Computed values

Q: What does r2SCAN+rVV10 give for a vacuum-separated HfO<sub>2</sub> (-101) slab containing 8 cation layers and constructed from the monoclinic structure (space group P21/c) (relaxed in-plane lattice parameters, as-cut surface areas, clean surfaces) (remark: not checked against measurements)?
A: The ECN of cation layer 1 from each surface, averaged over the two sides is 5.1, the ECN of cation layer 2 from each surface, averaged over the two sides is 6.9, the ECN of cation layer 3 from each surface, averaged over the two sides is 6.7 and the ECN of cation layer 4 from each surface, averaged over the two sides is 6.8.

Q: What does r2SCAN+rVV10 give for an unsupported 8-cation-layer (110) slab cleaved from ferroelectric o-ZrO<sub>2</sub> (Pca21) (polar axis along c, 5 H<sub>2</sub>O adsorbed on each surface per 37 Å² cell) (remark: not checked against measurements)?
A: The ECN of cation layer 1 from each surface, averaged over the two sides is 6.8, the ECN of cation layer 2 from each surface, averaged over the two sides is 6.5, the ECN of cation layer 3 from each surface, averaged over the two sides is 6.75 and the ECN of cation layer 4 from each surface, averaged over the two sides is 6.7.

Task: estimate the r2SCAN+rVV10 result for a vacuum-separated Hf<sub>0.5</sub>Zr<sub>0.5</sub>O<sub>2</sub> (100) slab containing 6 cation layers and constructed from the monoclinic structure (space group P21/c) (Hf and Zr ordered on alternate planes, 2 peroxide-forming O added to each side of the 27 Å² slab cell) (remark: not checked against measurements).
Answer: ECN of cation layer 1 from each surface, averaged over the two sides 6.4, ECN of cation layer 2 from each surface, averaged over the two sides 6.6 and ECN of cation layer 3 from each surface, averaged over the two sides 6.7